When Sr- and W-codoped o-ZrO2 (Pca2₁), Sr at 6.25% and W at 6.25% of the cation sublattice (zero stress, single Zr28Sr2W2O64 SQS, homogeneous polarization switching via the tetragonal phase) is calculated with DFT (LDA) (remark: not checked against measurements), the energy difference between the reversed and initial states at fixed dopant positions is -11.3 meV per formula unit and the spontaneous polarisation along c, taken as half the switched charge is 53.9 μC/cm2.